Formula; Symmetry; Functional; Remark; Result
MgIrB; P6222; r²SCAN; -; "colour CIELAB (L*) 74; colour CIELAB (a*) 1; colour CIELAB (b*) 0.00; colour CIELAB (C*) 1"
CaOsSi; P4/nmm; r²SCAN; -; "plasma frequency 2.48 eV; rms Fermi velocity 3.52 ×10⁵ m/s; resistivity times mean free path 29.5 ×10⁻¹⁶ Ω m²; lowest plasma frequency 1.11 eV; highest plasma frequency 2.93 eV; resistivity times mean free path along best axis 21.5 ×10⁻¹⁶ Ω m²"
Au1 Ca2 N1; R3̄m; HSE06; -; "calculated least direct gap 1.34 eV; calculated band gap with spin-orbit coupling 1.22 eV; calculated least direct gap with spin-orbit coupling 1.22 eV"
Au1 K2 Na3 O4; C2/m; r²SCAN; -; bulk modulus 49 GPa
Ge2 Nb1 Ti1 Y2; P4̄m2; r²SCAN; -; "mean Bader charge (Y) 1.54 e; mean Bader charge (Ti) 0.99 e; mean Bader charge (Nb) 0.05 e; mean Bader charge (Ge) -2.06 e"
C2 N3 Sc8; C2/m; r²SCAN; -; "absorption of a small sphere in water (400 to 700 nm) 17 μm²/μm³; absorption of a small sphere in water (700 to 1350 nm) 7.2 μm²/μm³"
Ga1 Zn3 Zr3; Imm2; r²SCAN; -; magnetic moment 0.0 μB/atom
Ni5Al; C2/m; r²SCAN; -; "mean Bader charge (Ni) -0.41 e; mean Bader charge (Al) 2.06 e"
F8 Mo1 V2; C2/m; r2SCAN+U; -; "elastic constant (C44) 25.6 GPa; elastic constant (C55) 17.6 GPa; elastic constant (C66) 24.7 GPa; elastic constant (C15) -20.3 GPa; elastic constant (C25) 7.3 GPa; elastic constant (C35) -3.8 GPa"
Bi2 Sc1 Sr2; Ibam; r2SCAN+rVV10; -; "electron density of states mass 0.43 m_e; effective density of conduction states at 300 K 7.2e+18 per cm³; distance to the next conduction band of its spin 0.05 eV; hole mass 2.7 m_e; hole density of states mass 4.8 m_e; effective density of valence states at 300 K 2.7e+20 per cm³"
Ga1 H2 K1; Cmcm; r2SCAN shifted to the HSE06 gap; -; "refractive index at long wavelengths 2.27; electronic permittivity 5.14; refractive index at 589 nm 3.13; birefringence at long wavelengths 0.881; birefringence at 589 nm 2.632; onset of direct absorption at 1 per μm 1.81 eV"
Ca1 Ir3 Ni2; P6/mmm; r²SCAN; -; "shear modulus 90.9 GPa; Young's modulus 238 GPa; Poisson ratio 0.31; density 12.9 g/cm³; hydrostatic bulk modulus 205 GPa; universal anisotropy index 0.06"
Mn1 O8 V3 Zn2; C2/m; r2SCAN+U shifted to the HSE06 gap; -; "refractive index at long wavelengths 2.23; electronic permittivity 4.97; refractive index at 589 nm 2.62; birefringence at long wavelengths 0.200; birefringence at 589 nm 0.631; onset of direct absorption at 1 per μm 2.00 eV"
Hf1 La2 N2 S2; I4/mmm; r²SCAN; -; bulk modulus 119 GPa
ordered Sr₀.₅Ca₀.₅I₂; P2/m; HSE06; -; "calculated least direct gap 4.55 eV; calculated band gap with spin-orbit coupling 4.22 eV; calculated least direct gap with spin-orbit coupling 4.26 eV"
F1 Ga1 O4 S1; C2/c; r²SCAN; -; elastic constant (C46) 1.0 GPa
Rb3Pm2HoTe6; C2/m; r2SCAN+rVV10; -; electron effective mass 0.49 m_e
Cr2 In1 Na3 Se6; C2/m; r2SCAN shifted to the HSE06 gap; -; "calculated onset above band gap 0.32 eV; onset of direct absorption at 10 per μm 2.39 eV; direct absorption at 589 nm 0.59 per μm; efficiency of an ideal solar cell 0.5 μm thick by direct absorption 16.8 %"
F3 Na1 Rb1 Tl1; P2₁/m; HSE06; -; "calculated least direct gap 3.86 eV; calculated band gap with spin-orbit coupling 3.69 eV; calculated least direct gap with spin-orbit coupling 3.71 eV"
Li1 Na2 Ni3 O6; P1̄; r2SCAN+U; -; "mean Bader basin volume (Na) 7.0 Å³; mean Bader basin volume (Li) 3.3 Å³; mean Bader basin volume (Ni) 7.7 Å³; mean Bader basin volume (O) 12.1 Å³"
F6 Mg1 Pb1 Zn1; P3̄1c; r2SCAN shifted to the HSE06 gap; -; "refractive index at long wavelengths 1.57; electronic permittivity 2.48; refractive index at 589 nm 1.59; birefringence at long wavelengths 0.005; birefringence at 589 nm 0.006; Abbe number 48"
As1 Mn1 S1; P2₁/c; r²SCAN; -; "states at the Fermi level per eV per atom of its element (Mn 3d) 0.28; states at the Fermi level per eV per atom of its element (As 4s) 0.012; states at the Fermi level per eV per atom of its element (As 4p) 0.46; states at the Fermi level per eV per atom of its element (S 3p) 0.12"
Mo1 O8 P2 Sr1; P1̄; r2SCAN+U; -; "nearest neighbours (P–O) 1.50 Å; nearest neighbours (Mo–O) 1.95 Å; nearest neighbours (Sr–O) 2.40 Å"
Ga8 Ho3 Rh3; Immm; r²SCAN; metallic, and in good metals electrons carry most of the heat; "bulk over shear modulus 1.95; longitudinal sound speed 4.43 km/s; transverse sound speed 2.45 km/s; mean sound speed 2.73 km/s; Debye temperature 312 K; minimum lattice thermal conductivity 0.77 W/(m K)"